Relaxed structures from a DFT study of these cases:
- an N dangling bond (backed by two Si and one Ga) with added F near the interface of Si3N4 on the polar faces of GaN
- an N dangling bond (backed by two Si and one Ga) near the interface of Si3N4 on the polar faces of GaN

They can include metastable forms and reference structures, such as a clean host or a free molecule. Learned potentials proposed many of the starting structures, and made any amorphous part.

A periodic cell (FGa75H21N146Si50, net moment 1 μB), relaxed in r2SCAN:
293
Lattice="11.4786 0 0 -0.4415 11.4701 0 -0.2932 -0.2245 23.9293" pbc="T T T"
H 7.234 10.307 0.027
N 10.158 1.24 0.451
N 0.028 6.648 0.55
N 9.183 4.408 0.69
N 1.683 0.441 0.842
N 6.993 1.969 0.794
N 3.843 2.721 0.846
N 0.76 3.579 0.849
N 6.131 4.983 0.764
N 2.165 8.865 0.829
N 10.534 9.645 0.783
N 4.299 11.098 0.787
N 3.056 5.783 0.863
N 8.301 7.361 0.93
N 5.262 8.083 0.892
N 7.413 10.409 1.015
Ga 8.736 2.505 1.259
Ga 9.228 10.979 1.319
Ga 0.402 1.688 1.363
Ga 5.694 3.175 1.413
Ga 10.947 4.889 1.423
Ga 4.751 6.267 1.413
Ga 1.783 7.038 1.366
Ga 10.13 7.851 1.351
Ga 0.839 10.19 1.384
Ga 6.525 0.279 1.452
Ga 3.37 0.908 1.459
Ga 2.584 4.094 1.469
Ga 7.844 5.567 1.46
Ga 3.914 9.343 1.492
Ga 6.994 8.619 1.561
N 0.352 1.747 3.337
N 8.791 2.51 3.271
N 10.962 4.84 3.341
N 1.69 7.094 3.35
N 10.101 7.853 3.311
N 9.215 10.943 3.296
N 6.528 0.202 3.402
N 3.47 0.953 3.406
N 5.652 3.264 3.37
N 2.568 4.007 3.408
N 7.87 5.554 3.379
N 4.812 6.321 3.382
N 3.906 9.368 3.41
N 0.811 10.128 3.358
N 6.997 8.617 3.463
Ga 1.678 0.455 3.986
Ga 10.087 1.241 3.99
Ga 7.008 2 3.963
Ga 3.898 2.739 4.03
Ga 0.8 3.516 3.996
Ga 9.206 4.273 3.982
Ga 6.098 5.034 4.021
Ga 3.021 5.812 3.983
Ga -0.056 6.609 4.015
Ga 8.346 7.34 4.016
Ga 2.118 8.866 4.019
Ga 10.526 9.652 3.973
Ga 7.45 10.432 4.006
Ga 5.224 8.087 4.058
Ga 4.339 11.161 4.055
N 7 1.989 5.931
N 0.805 3.516 5.949
N 9.209 4.278 5.931
N 3.016 5.807 5.945
N 10.521 9.65 5.93
N 1.683 0.46 5.956
N 10.086 1.226 5.951
N 3.897 2.745 5.978
N 6.108 5.034 5.962
N -0.072 6.586 5.958
N 8.336 7.346 5.955
N 5.22 8.097 5.991
N 2.125 8.877 5.966
N 7.445 10.416 5.956
N 4.338 11.162 5.997
Ga 6.553 0.21 6.6
Ga 3.442 0.967 6.621
Ga 0.374 1.736 6.615
Ga 8.756 2.496 6.581
Ga 5.667 3.245 6.595
Ga 2.572 4.026 6.601
Ga 10.975 4.793 6.587
Ga 7.877 5.555 6.562
Ga 4.776 6.301 6.6
Ga 1.707 7.086 6.59
Ga 10.096 7.879 6.596
Ga 6.997 8.627 6.576
Ga 3.889 9.375 6.611
Ga 0.802 10.153 6.612
Ga 9.207 10.912 6.604
N 8.749 2.499 8.531
N 5.66 3.235 8.547
N 10.987 4.794 8.536
N 7.87 5.566 8.498
N 4.777 6.286 8.546
N 1.711 7.085 8.53
N 10.1 7.902 8.543
N 6.989 8.628 8.519
N 3.887 9.36 8.549
N 6.54 0.196 8.561
N 3.442 0.966 8.574
N 0.381 1.733 8.581
N 2.573 4.018 8.558
N 0.808 10.147 8.577
N 9.202 10.907 8.562
Ga 9.2 4.302 9.118
Ga -0.061 6.604 9.136
Ga 8.327 7.354 9.117
Ga 5.226 8.08 9.136
Ga 10.08 1.228 9.174
Ga 6.988 1.977 9.19
Ga 3.889 2.747 9.222
Ga 0.827 3.516 9.236
Ga 6.119 5.017 9.155
Ga 3.003 5.799 9.206
Ga 2.126 8.858 9.208
Ga 7.432 10.398 9.189
Ga 4.313 11.144 9.185
Ga 1.696 0.444 9.266
Ga 10.537 9.677 9.269
N 9.196 4.34 11.039
N 8.333 7.371 11.032
N 10.054 1.238 11.105
N 6.129 4.98 11.108
N -0.068 6.641 11.055
N 5.235 8.038 11.07
N 4.276 11.095 11.125
N 1.699 0.43 11.229
N 6.993 1.957 11.164
N 3.89 2.749 11.178
N 0.822 3.531 11.229
N 2.991 5.798 11.156
N 2.136 8.83 11.156
N 7.415 10.393 11.163
N 10.541 9.734 11.292
Ga 10.958 4.872 11.65
Ga 6.466 0.156 11.738
Ga 8.783 2.563 11.682
Ga 7.865 5.612 11.702
Ga 4.785 6.246 11.707
Ga 10.077 7.897 11.732
Ga 6.986 8.58 11.697
Ga 3.918 9.279 11.73
Ga 0.339 1.712 11.831
Ga 5.662 3.21 11.764
Ga 1.663 7.06 11.82
Ga 9.129 10.997 11.833
Ga 3.459 0.954 11.88
Ga 2.595 4.042 11.933
Ga 0.913 10.109 11.973
H 3.629 1.061 13.445
H 0.162 1.535 13.354
N 9.022 2.943 13.528
N 6.144 0.042 13.601
N 10.792 5.231 13.573
N 8.066 5.738 13.617
N 4.993 6.092 13.609
N 9.96 7.825 13.632
N 6.964 8.262 13.584
N 1.384 7.18 13.748
N 4.056 8.695 13.715
N 2.959 4.234 13.814
N 9.091 -0.019 13.911
N 5.626 3.139 13.886
N 1.563 9.88 13.869
H -0.015 4.567 14.015
H 6.587 3.462 14.067
Si 9.173 4.568 14.071
Si 8.368 7.381 14.134
H 4.282 9.629 14.092
Si 5.472 7.607 14.19
Si -0.237 6.859 14.268
Si 4.552 4.631 14.357
H 9.388 10.919 14.41
H 0.439 2.684 14.476
Si 2.371 8.411 14.454
Si 5.78 1.409 14.635
Si 7.037 11.174 14.633
Si 8.943 1.714 14.69
N 0.515 3.481 15.112
Si 1.031 10.789 15.153
N 7.394 1.388 15.298
Si 2.167 3.857 15.279
N 1.345 1.016 15.364
N 9.206 4.299 15.739
N 10.819 10.558 15.657
N 8.411 7.745 15.85
N 3.302 2.621 15.874
N 5.656 7.656 15.897
N 6.714 10.165 15.949
N 4.908 0.624 16.032
N 10.116 1.816 15.955
N -0.421 6.769 16.02
N 4.697 4.749 16.089
Si 10.629 3.456 16.183
N 2.798 8.18 16.152
Si -0.098 0.756 16.277
Si 2.825 1.051 16.38
H 8.999 5.065 16.363
N 1.97 5.26 16.397
Si 7.029 8.54 16.453
N 2.142 10.783 16.505
Si 9.726 7.495 16.9
Si 4.351 7.962 16.913
Si 4.444 3.259 16.961
Si 5.429 10.863 16.96
H 6.478 2.131 17.147
Si 0.508 5.762 17.148
Si 3.469 5.381 17.2
F 0.746 9.066 17.291
Si -0.577 10.073 17.256
Si 2.59 9.45 17.443
N 4.382 9.595 17.539
N -0.385 4.203 17.623
N 5.616 2.228 17.694
H 6.808 5.993 17.858
N 9.951 8.91 17.919
N -0.149 0.171 17.984
N 2.393 1.473 17.979
N 9.389 6.358 18.112
N 4.075 6.696 18.082
N 6.939 0.118 18.227
N 3.504 4.003 18.211
N 7.068 8.735 18.17
H 1.978 0.71 18.49
H 8.886 2.078 18.511
N 0.577 6.776 18.589
Si 7.919 5.938 18.822
Si 7.4 10.314 18.922
Si 2.624 2.796 18.986
N 9.717 2.165 19.094
Si 10.093 3.867 19.064
Si 5.931 1.2 19.192
N 2.191 8.942 19.29
Si 10.394 0.637 19.447
N 8.362 4.368 19.353
Si 10.562 6.497 19.388
N 8.972 10.663 19.583
Si 6.493 8.092 19.731
Si 10.058 9.267 19.652
Si 4.267 6.274 19.813
Si 1.628 7.339 19.879
N 4.966 -0.082 19.957
N 1.283 3.072 20.036
N 3.787 2.298 20.128
N 10.927 4.976 20.095
N 5.426 4.89 20.161
N 2.552 5.896 20.249
N 6.382 2.46 20.333
N 7.49 6.825 20.264
N 9.887 7.747 20.335
N 4.887 7.899 20.291
N 6.633 9.72 20.337
N 2.131 0.326 20.535
Si 7.12 4.008 20.45
N -0.03 9.874 20.534
Si 1.12 4.702 20.645
Si 1.724 10.067 20.558
Si 4.879 3.366 20.745
Si 3.767 0.74 20.807
Si 4.762 9.701 20.821
Si 1.131 1.611 21.092
H -0.394 10.667 21.079
N 10.998 0.924 21.158
Si 8.683 7.35 21.486
H 0.154 8.243 21.511
N 0.709 7.39 21.55
N 3.131 9.88 21.688
Si 7.254 10.078 21.932
N 8.36 0.273 22.173
N 7.368 4.269 22.181
N 8.197 8.726 22.335
N 4.522 3.632 22.409
N 0.78 4.855 22.35
N 9.545 6.02 22.376
N 5.522 10.135 22.414
N 4.086 0.941 22.478
Si 9.805 1.252 22.515
N 10.132 3.033 22.525
H 7.575 0.792 22.589
N 1.68 2.308 22.57
H 5.518 6.113 22.556
Si -0.159 6.263 22.656
Si 8.976 4.388 22.844
Si 5.792 4.715 22.944
Si 4.045 10.825 22.967
Si 3.434 2.407 23.056
Si 0.386 3.369 23.058
H 1.929 8.638 23.736
H 10.168 9.402 23.691
H 7.953 7.298 23.849
H 5.008 7.915 23.802

A periodic cell (FGa75H21N146Si50, charge +1), relaxed in r2SCAN:
293
Lattice="11.4786 0 0 -0.4415 11.4701 0 -0.2932 -0.2245 23.9293" pbc="T T T"
N 10.239 1.229 0.487
N 9.182 4.334 0.722
N 7.044 1.926 0.795
N 3.909 2.715 0.834
N 6.172 4.962 0.757
N -0.03 6.454 0.842
N 4.398 11.075 0.777
N 1.752 0.414 0.857
N 0.818 3.542 0.864
N 3.08 5.758 0.873
N 5.299 8.062 0.895
N 2.224 8.823 0.91
N 10.576 9.601 0.945
N 8.347 7.324 0.952
N 7.493 10.378 0.982
Ga 8.776 2.453 1.294
Ga 3.443 0.889 1.442
Ga 0.475 1.659 1.387
Ga 5.751 3.145 1.418
Ga 4.779 6.244 1.419
Ga 0.897 10.183 1.447
Ga 9.281 10.973 1.381
Ga 6.603 0.24 1.479
Ga 2.631 4.062 1.492
Ga 7.874 5.524 1.5
Ga 1.806 6.974 1.461
Ga 10.154 7.798 1.5
Ga 7.038 8.604 1.545
Ga 3.98 9.337 1.531
Ga 10.943 4.733 1.552
N 8.815 2.474 3.298
N 9.239 10.924 3.342
N 6.564 0.17 3.416
N 3.509 0.929 3.398
N 0.387 1.714 3.358
N 5.685 3.236 3.37
N 2.593 3.979 3.426
N 10.973 4.764 3.443
N 7.893 5.524 3.409
N 4.833 6.296 3.386
N 1.709 7.061 3.41
N 10.114 7.821 3.416
N 3.938 9.351 3.437
N 0.843 10.104 3.402
N 7.025 8.592 3.452
Ga 1.717 0.433 4.006
Ga 10.119 1.22 4.022
Ga 7.033 1.969 3.981
Ga 3.929 2.711 4.033
Ga 0.834 3.467 4.047
Ga 9.209 4.229 4.039
Ga 6.114 5.006 4.03
Ga 3.049 5.779 4.014
Ga 2.147 8.843 4.05
Ga 10.553 9.636 4.019
Ga 7.478 10.401 4.029
Ga -0.04 6.557 4.066
Ga 8.349 7.312 4.058
Ga 5.253 8.063 4.062
Ga 4.37 11.144 4.07
N 7.007 1.966 5.94
N 1.694 0.441 5.97
N 10.098 1.207 5.976
N 3.906 2.724 5.978
N 0.816 3.484 5.986
N 9.204 4.251 5.972
N 6.109 5.012 5.964
N 3.021 5.785 5.964
N -0.068 6.559 5.998
N 8.331 7.325 5.984
N 5.226 8.078 5.99
N 2.13 8.858 5.986
N 10.531 9.634 5.964
N 7.453 10.394 5.971
N 4.344 11.145 6.006
Ga 6.558 0.19 6.607
Ga 3.446 0.95 6.626
Ga 0.383 1.706 6.643
Ga 8.759 2.465 6.603
Ga 5.672 3.224 6.594
Ga 2.582 4.002 6.611
Ga 10.978 4.762 6.607
Ga 7.872 5.532 6.578
Ga 4.782 6.284 6.6
Ga 1.711 7.069 6.606
Ga 10.097 7.862 6.612
Ga 6.994 8.611 6.588
Ga 3.893 9.355 6.612
Ga 0.811 10.138 6.633
Ga 9.213 10.895 6.623
N 8.738 2.473 8.543
N 5.647 3.222 8.538
N 10.972 4.773 8.549
N 7.854 5.548 8.504
N 4.766 6.278 8.537
N 1.696 7.083 8.541
N 6.966 8.618 8.52
N 3.865 9.348 8.545
N 6.526 0.183 8.562
N 3.422 0.957 8.575
N 0.37 1.708 8.606
N 2.56 4.004 8.559
N 10.083 7.895 8.554
N 0.795 10.143 8.597
N 9.191 10.897 8.575
Ga 9.18 4.279 9.113
Ga 6.097 5.004 9.143
Ga -0.079 6.589 9.126
Ga 8.303 7.342 9.102
Ga 5.201 8.073 9.126
Ga 10.066 1.211 9.199
Ga 6.97 1.967 9.186
Ga 3.879 2.737 9.207
Ga 0.813 3.495 9.233
Ga 2.99 5.789 9.181
Ga 2.107 8.856 9.221
Ga 7.42 10.385 9.182
Ga 4.293 11.131 9.159
Ga 1.688 0.431 9.291
Ga 10.523 9.672 9.278
N 9.156 4.315 11.028
N -0.106 6.63 11.04
N 8.284 7.366 11.009
N 10.031 1.228 11.132
N 6.087 4.978 11.085
N 2.963 5.795 11.116
N 5.182 8.044 11.054
N 7.388 10.383 11.145
N 4.231 11.091 11.089
N 6.954 1.956 11.151
N 3.863 2.749 11.157
N 0.788 3.511 11.22
N 2.093 8.846 11.179
N 1.685 0.424 11.278
N 10.51 9.741 11.306
Ga 10.918 4.851 11.605
Ga 6.433 0.148 11.679
Ga 8.738 2.543 11.685
Ga 7.825 5.597 11.655
Ga 4.75 6.249 11.675
Ga 10.027 7.897 11.68
Ga 6.933 8.577 11.667
Ga 3.882 9.287 11.728
Ga 3.461 0.964 11.837
Ga 5.63 3.218 11.762
Ga 1.64 7.049 11.771
Ga 0.312 1.705 11.853
Ga 2.558 4.044 11.876
Ga 9.081 10.992 11.857
Ga 0.865 10.107 12.016
H 3.793 1.159 13.439
H 0.176 1.498 13.386
N 6.015 -0.033 13.495
N 8.917 2.918 13.536
N 10.727 5.184 13.522
N 6.874 8.244 13.543
N 7.994 5.714 13.561
N 4.918 6.108 13.575
N 9.882 7.802 13.57
N 2.883 4.255 13.743
N 1.341 7.143 13.676
N 3.964 8.699 13.724
N 5.503 3.15 13.847
N 8.957 -0.01 13.907
H -0.086 4.523 13.956
Si 9.089 4.547 14.029
N 1.428 9.826 14.014
H 6.47 3.387 14.099
Si -0.292 6.83 14.131
Si 8.276 7.351 14.06
H 4.184 9.634 14.103
Si 5.389 7.612 14.166
Si 4.476 4.653 14.311
H 0.355 2.608 14.443
Si 2.282 8.368 14.446
Si 5.467 1.309 14.492
H 9.232 10.939 14.464
Si 6.878 11.175 14.553
Si 8.752 1.699 14.705
N 0.458 3.38 15.109
N 7.15 1.362 15.212
Si 2.083 3.89 15.187
Si 0.741 10.531 15.351
N 1.312 0.755 15.553
N 9.128 4.327 15.705
N 10.48 10.514 15.737
N 4.541 0.469 15.846
N 3.243 2.74 15.821
N -0.456 6.803 15.849
N 8.292 7.697 15.76
N 6.51 10.152 15.837
N 9.99 1.816 15.948
N 5.572 7.643 15.902
Si 10.534 3.454 16.146
N 4.628 4.855 16.057
N 2.693 8.185 16.149
Si 2.874 1.177 16.26
H 8.973 5.154 16.261
N 1.909 5.284 16.257
Si 11.21 0.735 16.392
Si 6.963 8.578 16.38
Si 9.78 7.773 16.583
Si 4.249 8.033 16.825
N 10.082 9.492 16.802
Si 5.24 10.924 16.828
Si 4.45 3.348 16.923
Si 0.448 5.805 16.949
H 6.362 2.119 16.955
N 1.184 10.123 17.013
Si 3.356 5.399 17.128
N 11.041 4.332 17.513
N 4.235 9.653 17.488
N 5.646 2.407 17.631
Si 2.522 9.397 17.601
H 6.998 6.222 17.816
N 2.56 1.406 17.932
Si -0.31 10.24 17.859
N 6.775 0.154 18.042
N -0.15 0.437 18.094
N 3.74 6.809 18.13
N 9.586 6.895 18.085
N 7.102 8.836 18.075
N 3.453 4.06 18.168
N 0.783 6.888 18.288
H 2.105 0.657 18.429
Si 8.154 6.217 18.73
Si 7.407 10.495 18.78
Si 2.685 2.785 18.949
Si 5.938 1.332 19.05
H 8.771 2.373 19.033
Si 10.195 4.053 19.025
Si 2.207 7.251 19.134
N 9.77 2.42 19.207
F -0.28 9.509 19.224
N 8.502 4.642 19.293
Si 10.853 6.741 19.265
N 2.25 8.968 19.344
Si 10.305 0.815 19.48
N 8.757 11.075 19.505
Si 6.615 8.204 19.633
N -0.352 5.173 19.948
Si 4.398 6.303 19.939
N 5.103 -0.017 19.971
N 3.924 2.33 20.049
N 1.382 3.127 20.041
N 5.511 4.964 20.126
N 6.519 2.568 20.218
N 7.683 7.011 20.217
N 5.035 7.917 20.224
N 2.593 6.02 20.301
N 6.75 9.785 20.273
Si 7.23 4.136 20.353
N 2.256 0.329 20.505
N 10.336 7.681 20.524
Si 5.01 3.393 20.703
Si 1.185 4.809 20.675
Si 3.883 0.788 20.778
Si 4.989 9.828 20.825
Si 1.929 10.057 20.816
Si 1.225 1.638 21.069
N 11.088 0.966 21.159
Si 8.9 7.281 21.381
H -0.044 10.927 21.429
N 0.396 10.014 21.617
Si 10.72 8.821 21.689
N 3.406 9.867 21.735
Si 7.585 10.275 21.729
N 7.403 4.279 22.129
N 8.866 8.98 22.066
N 8.503 0.408 22.193
N 4.592 3.654 22.36
N 0.753 4.958 22.385
N 5.81 10.219 22.395
N 4.19 0.961 22.464
Si 9.948 1.306 22.546
N 9.488 5.953 22.462
N 1.767 2.365 22.551
N 10.212 3.063 22.557
H 5.586 6.119 22.565
H 7.727 0.805 22.736
N 0.113 7.776 22.702
Si 8.969 4.319 22.881
Si 5.855 4.71 22.941
Si 3.516 2.421 23.043
Si -0.326 6.191 23.008
Si 4.281 10.87 22.97
Si 0.463 3.412 23.071
H 0.593 8.215 23.464
H 5.017 7.894 23.805
H 2.109 8.643 23.834
H 8.083 7.108 23.865
H 10.184 9.354 23.864
H 7.006 10.112 23.913

A periodic cell (FGa75H21N146Si50, charge -1), relaxed in r2SCAN:
293
Lattice="11.4786 0 0 -0.4415 11.4701 0 -0.2932 -0.2245 23.9293" pbc="T T T"
H 7.21 10.332 0.029
N 10.16 1.215 0.487
N 9.158 4.385 0.689
N 6.135 4.988 0.747
N -0.005 6.578 0.694
N 6.991 1.963 0.813
N 3.835 2.727 0.847
N 10.529 9.615 0.801
N 4.319 11.105 0.806
N 1.684 0.424 0.858
N 0.751 3.567 0.876
N 3.03 5.774 0.894
N 8.291 7.357 0.948
N 5.247 8.08 0.881
N 2.154 8.845 0.869
N 7.41 10.402 1.018
Ga 8.736 2.496 1.251
Ga 9.226 10.962 1.323
Ga 3.375 0.911 1.443
Ga 0.401 1.673 1.368
Ga 5.689 3.183 1.388
Ga 4.741 6.256 1.383
Ga 1.769 7.026 1.411
Ga 10.113 7.83 1.395
Ga 0.834 10.173 1.389
Ga 6.531 0.278 1.465
Ga 2.571 4.08 1.479
Ga 10.91 4.84 1.465
Ga 7.839 5.555 1.455
Ga 6.98 8.613 1.545
Ga 3.904 9.343 1.478
N 0.35 1.737 3.348
N 8.789 2.501 3.279
N 10.092 7.847 3.347
N 9.212 10.933 3.305
N 6.53 0.198 3.415
N 3.469 0.949 3.402
N 5.649 3.262 3.361
N 2.562 3.997 3.423
N 10.95 4.817 3.381
N 7.868 5.546 3.383
N 4.808 6.315 3.37
N 1.684 7.085 3.39
N 3.902 9.366 3.407
N 0.805 10.121 3.37
N 6.99 8.612 3.457
Ga 1.679 0.45 3.978
Ga 10.083 1.235 3.989
Ga 7.006 2.001 3.954
Ga 3.9 2.733 4.02
Ga 0.796 3.501 4.006
Ga 9.193 4.26 3.994
Ga 6.093 5.03 4.006
Ga 3.024 5.802 3.979
Ga -0.064 6.593 4.027
Ga 8.333 7.332 4.015
Ga 5.218 8.081 4.041
Ga 2.117 8.864 4.019
Ga 10.522 9.649 3.981
Ga 7.449 10.424 4
Ga 4.337 11.157 4.046
N 7.002 1.992 5.929
N 9.204 4.272 5.942
N 3.02 5.802 5.947
N 10.52 9.652 5.938
N 1.683 0.462 5.954
N 10.086 1.226 5.956
N 3.902 2.744 5.973
N 0.805 3.507 5.959
N 6.108 5.031 5.951
N -0.075 6.581 5.974
N 8.33 7.342 5.956
N 5.219 8.094 5.979
N 2.126 8.879 5.969
N 7.448 10.416 5.952
N 4.338 11.162 5.993
Ga 6.556 0.213 6.585
Ga 3.442 0.969 6.608
Ga 0.373 1.731 6.619
Ga 8.756 2.491 6.587
Ga 5.67 3.246 6.588
Ga 2.574 4.02 6.59
Ga 10.972 4.782 6.583
Ga 7.873 5.55 6.556
Ga 4.783 6.297 6.584
Ga 1.71 7.085 6.578
Ga 10.091 7.881 6.586
Ga 6.995 8.629 6.559
Ga 3.893 9.374 6.596
Ga 0.804 10.157 6.601
Ga 9.206 10.917 6.603
N 6.548 0.204 8.547
N 8.755 2.5 8.539
N 5.666 3.24 8.541
N 2.576 4.016 8.548
N 10.988 4.784 8.531
N 7.872 5.562 8.491
N 4.793 6.285 8.529
N 1.718 7.09 8.523
N 10.095 7.912 8.534
N 6.991 8.636 8.498
N 3.896 9.363 8.537
N 3.442 0.974 8.561
N 0.382 1.733 8.591
N 0.811 10.16 8.566
N 9.204 10.921 8.562
Ga 9.201 4.304 9.122
Ga -0.067 6.599 9.092
Ga 8.316 7.354 9.092
Ga 5.237 8.077 9.113
Ga 10.083 1.235 9.198
Ga 6.991 1.984 9.188
Ga 3.897 2.753 9.212
Ga 0.834 3.517 9.236
Ga 6.127 5.017 9.161
Ga 3.022 5.795 9.171
Ga 2.129 8.874 9.179
Ga 7.435 10.402 9.177
Ga 4.32 11.156 9.15
Ga 1.703 0.452 9.264
Ga 10.541 9.693 9.25
N 9.201 4.35 11.043
N -0.084 6.637 11.002
N 8.313 7.372 10.999
N 5.254 8.037 11.043
N 10.063 1.253 11.138
N 6.143 4.985 11.115
N 3.019 5.795 11.113
N 2.144 8.861 11.134
N 7.42 10.397 11.144
N 4.285 11.118 11.082
N 1.714 0.443 11.234
N 6.997 1.968 11.155
N 3.901 2.76 11.164
N 0.838 3.535 11.233
N 10.551 9.76 11.27
Ga 10.967 4.87 11.641
Ga 10.056 7.916 11.633
Ga 6.475 0.167 11.714
Ga 8.775 2.581 11.701
Ga 7.875 5.623 11.726
Ga 4.8 6.252 11.711
Ga 1.671 7.052 11.678
Ga 6.994 8.588 11.695
Ga 3.951 9.303 11.654
Ga 5.667 3.218 11.784
Ga 3.482 0.97 11.856
Ga 0.356 1.722 11.857
Ga 2.618 4.055 11.932
Ga 9.12 11.002 11.854
Ga 0.916 10.134 11.973
H 3.703 1.101 13.429
H 0.257 1.516 13.392
N 6.094 0.004 13.548
N 8.949 2.974 13.547
N 9.934 7.881 13.515
N 10.817 5.247 13.561
N 8.099 5.778 13.64
N 5.008 6.117 13.617
N 1.382 7.19 13.566
N 6.984 8.289 13.592
N 4.106 8.751 13.617
N 2.989 4.263 13.798
N 9.026 -0.045 13.894
N 5.599 3.132 13.871
N 1.578 9.875 13.933
H 4.318 9.697 13.981
H 6.576 3.372 14.082
H 0.008 4.614 14.051
Si 9.194 4.592 14.101
Si -0.25 6.944 14.081
Si 8.399 7.428 14.146
Si 5.488 7.638 14.185
Si 2.433 8.397 14.224
Si 4.588 4.649 14.395
H 9.32 10.934 14.441
H 0.461 2.668 14.509
Si 5.625 1.337 14.6
Si 6.963 11.162 14.607
Si 8.869 1.7 14.675
N 0.568 3.43 15.181
N 7.287 1.363 15.264
Si 2.19 3.906 15.265
Si 0.969 10.56 15.332
N 1.534 0.767 15.584
N 9.343 4.377 15.748
N 10.139 1.764 15.8
N -0.196 7.118 15.809
N 2.783 7.829 15.807
N 10.752 10.549 15.77
N 4.663 0.458 15.918
N 3.371 2.739 15.868
N 5.635 7.724 15.898
N 8.524 7.831 15.874
N 6.594 10.167 15.922
N 4.799 4.79 16.137
Si -0.115 0.754 16.337
Si 3.015 1.19 16.34
Si 10.648 3.396 16.273
N 2.081 5.291 16.323
Si 1.426 6.828 16.307
H 9.142 5.099 16.426
Si 7.062 8.573 16.446
Si 4.239 7.935 16.838
Si 9.941 7.563 16.908
Si 5.288 10.867 16.92
Si 4.531 3.314 17.022
N 1.415 9.97 17.024
H 6.407 2.051 17.097
Si 3.526 5.371 17.258
Si -0.285 10.155 17.4
N 4.171 9.561 17.501
N 5.657 2.305 17.743
H 6.926 6.258 17.685
N 10.869 3.585 17.849
F 1.326 7.334 17.807
N 2.565 1.384 17.987
N 9.56 6.338 18.044
N 10.476 8.808 18.035
N -0.153 0.281 18.065
N 4.026 6.756 18.09
N 7.165 8.815 18.135
Si 2.553 9.435 18.124
N 6.861 0.103 18.185
N 3.466 3.994 18.229
H 1.903 0.699 18.331
H 8.55 1.679 18.568
Si 7.979 5.968 18.669
Si 7.452 10.376 18.885
Si 2.556 2.786 18.997
Si 9.673 3.553 18.994
N 8.041 4.298 19.02
Si 5.919 1.267 19.178
N 9.224 1.885 19.307
Si 10.312 0.593 19.508
Si 10.539 6.207 19.496
N 9.066 10.523 19.545
N 2.067 8.88 19.633
N 0.741 6.041 19.735
Si 6.641 8.19 19.696
Si 10.217 9.157 19.75
N 4.934 -0.047 19.949
Si 4.397 6.463 19.931
N 1.153 3.004 20.002
N 3.66 2.37 20.224
N 10.272 4.621 20.198
N 5.442 4.952 20.156
N 7.589 6.853 20.159
N 5.042 8.073 20.193
Si 7.008 4.051 20.34
N 6.708 9.835 20.322
N 6.27 2.487 20.382
N 10.02 7.611 20.38
Si 0.487 4.521 20.534
N 2.118 0.315 20.603
Si 1.753 7.109 20.64
Si 3.751 0.786 20.827
Si 4.796 3.452 20.753
N -0.056 9.843 20.83
Si 4.845 9.775 20.829
Si 1.689 10.082 20.821
N 3.109 6.253 20.904
Si 1.099 1.607 21.104
N 10.967 0.923 21.186
H -0.467 10.675 21.264
Si 8.736 7.33 21.48
N 3.185 9.901 21.796
Si 7.316 10.104 21.924
H 0.249 8.351 21.977
N 7.377 4.297 22.104
N 0.783 7.493 22.123
N 8.386 0.275 22.199
N 0.583 4.823 22.284
N 8.232 8.725 22.293
N 4.511 3.686 22.436
N 5.588 10.193 22.422
H 7.568 0.811 22.508
N 4.102 0.974 22.499
Si 9.803 1.249 22.539
N 9.509 6.054 22.498
N 1.658 2.321 22.584
N 10.107 2.991 22.595
H 5.573 6.158 22.568
Si 8.96 4.378 22.813
Si -0.215 6.253 22.831
Si 5.813 4.743 22.908
Si 3.426 2.446 23.044
Si 4.097 10.864 22.987
Si 0.353 3.355 23.082
H 10.158 9.361 23.709
H 4.983 7.906 23.79
H 1.873 8.546 23.774
H 7.98 7.265 23.862
